Computed values

Q: What does GFN1-xTB (tight binding) give for Sn2Ge3Si3 in Cm?
A: The minimum optical phonon frequency ω<sub>min</sub> at the Γ point (imaginary modes negative) is 37.22 cm-1.

Task: estimate the DFT (LDA) result for wurtzite AlP ((11-20) biaxial strain, ε = -2.4%).
Answer: minimum optical phonon frequency ω<sub>min</sub> at the Γ point (imaginary modes negative) 90.39 cm-1

Q: What does MACE-MPA-0 (machine-learned potential) give for Y2InGaO6 in P-3m1?
A: The minimum optical phonon frequency ω<sub>min</sub> at the Γ point (imaginary modes negative) is -179.7 cm-1.

Q: What does DFT (PBEsol) give for Zr2HfN3 in P-3m1?
A: The minimum optical phonon frequency ω<sub>min</sub> at the Γ point (imaginary modes negative) is 124.4 cm-1.

Q: What does DFT (LDA) give for RuNi in P4/mmm (+1.5% shear strain between [001] and [100])?
A: The minimum optical phonon frequency ω<sub>min</sub> at the Γ point (imaginary modes negative) is 184.1 cm-1.

Task: estimate the DFT (PBE) result for wurtzite CuI ([0001] axis strained uniaxially by +2%).
Answer: minimum optical phonon frequency ω<sub>min</sub> at the Γ point (imaginary modes negative) 42.37 cm-1

Q: What does DFT (PBEsol) give for MgZn<sub>2</sub>O<sub>3</sub> in Imm2, No. 44 ([001] axis strained uniaxially by -2.4%)?
A: The minimum optical phonon frequency ω<sub>min</sub> at the Γ point (imaginary modes negative) is 120.8 cm-1, the ε<sub>∞</sub> (isotropic average) is 4.159 and the orientationally averaged refractive index in the long-wavelength limit is 2.039.

Q: What does PBE+D3(BJ) give for 2H-WSe<sub>2</sub> in P6<sub>3</sub>/mmc, No. 194 ((0001) biaxial strain, ε = -1.2%)?
A: The minimum optical phonon frequency ω<sub>min</sub> at the Γ point (imaginary modes negative) is 27.04 cm-1.